Simulation summary

Crystal & Case & Functional & Remark & Transition level above valence band of amorphous SiO2 (0/-1) [eV] & Transition level below conduction band of amorphous SiO2 (0/-1) [eV] \\
\hline
O_3≡Si• defect near the interface of SiO$_2$ on the polar faces of 4H-SiC & depth 4.6 Å in a-SiO$_2$ from interface 1, on Si-face 4H-SiC (0001) & HSE & one site in one model; this method missed its lab check & 5.46 & 2.01 \\